First-principles data

r²SCAN predicts that Ag2SiS3 [#14] has a single-crystal elastic constant C46 of 1.6 GPa.
r²SCAN predicts that PrRhC2 [Amm2] has a single-crystal elastic constant C11 of 190 GPa, a single-crystal elastic constant C12 of 81.7 GPa, a single-crystal elastic constant C13 of 78.5 GPa, a single-crystal elastic constant C22 of 309 GPa, a single-crystal elastic constant C23 of 164 GPa and a single-crystal elastic constant C33 of 281 GPa.
r²SCAN gives Cu2HgGeSe2S2 [Fmm2] a single-crystal elastic constant C11 of 107 GPa, a single-crystal elastic constant C12 of 35.3 GPa, a single-crystal elastic constant C13 of 58.7 GPa, a single-crystal elastic constant C22 of 124 GPa, a single-crystal elastic constant C23 of 56.6 GPa and a single-crystal elastic constant C33 of 87.1 GPa.
r²SCAN+rVV10 predicts that TaTeS [#11] has a single-crystal elastic constant C46 of -7.2 GPa.